{"compound": "Pb2CdSnTe4", "space_group": "P4mm", "system": "point defect Bi_Te (next to 1 Cd, 1 Pb and 4 Sn), 1 in 16", "method": "vdW-DF2", "near-Fermi-level density of states (DOS, window half-width ≈ 0.4 eV) [states/eV per atom]": 0.254}